DFT results

With r²SCAN, we obtain for Cu2Sb-type MnAlGe a density of states at the Fermi energy of 0.31 per eV per atom.
Calculations on SrAu2In2 in I4/mmm with r²SCAN yield a density of states at the Fermi energy of 0.48 per eV per atom.